Computed values

r2SCAN run on Zn2GaAl3 (P-3m1) finished: mean ε2 of the transitions between bands from 800 to 2500 nm = 70.3, mean absorption of a small sphere in water from 700 to 1350 nm = 1.0 μm² per μm³, mean absorption of a small sphere in water from 400 to 700 nm = 2.8 μm² per μm³
r2SCAN run on LuTiN2 (lutetium titanium nitride) (R-3m) finished: mean ε2 of the transitions between bands from 800 to 2500 nm = 6.1, mean absorption of a small sphere in water from 700 to 1350 nm = 20.1 μm² per μm³, mean absorption of a small sphere in water from 400 to 700 nm = 18.5 μm² per μm³
r2SCAN run on Na-Pt-In compound Na4PtIn (P6_3/mmc) finished: mean ε2 of the transitions between bands from 800 to 2500 nm = 12.9, mean absorption of a small sphere in water from 700 to 1350 nm = 7.0 μm² per μm³, mean absorption of a small sphere in water from 400 to 700 nm = 55.6 μm² per μm³
r2SCAN run on Cd-In compound CdIn (Cmcm) finished: mean ε2 of the transitions between bands from 800 to 2500 nm = 64.1, mean absorption of a small sphere in water from 700 to 1350 nm = 1.5 μm² per μm³, mean absorption of a small sphere in water from 400 to 700 nm = 5.0 μm² per μm³